- Y2NiSb2 [P63/mmc]: r²SCAN occupied Sb 5p band center relative to the Fermi level -2.92 eV
- As2 Bi1 La4 Se1 [P2/m]: r²SCAN+rVV10 occupied Se 4p band center relative to the Fermi level -3.93 eV
- Bi4 In3 Sn1 [C2/m]: r²SCAN+rVV10 occupied Sn 5p band center relative to the Fermi level -2.95 eV, number of electrons in occupied 6s states per Bi atom 1.8, occupied Bi 6s band center relative to the Fermi level -10.73 eV, number of electrons in occupied 6p states per Bi atom 3.0, occupied Bi 6p band center relative to the Fermi level -2.72 eV
- I6 In1 Na1 Rb1 [P1]: r²SCAN+rVV10 occupied I 5p band center relative to the Fermi level -2.70 eV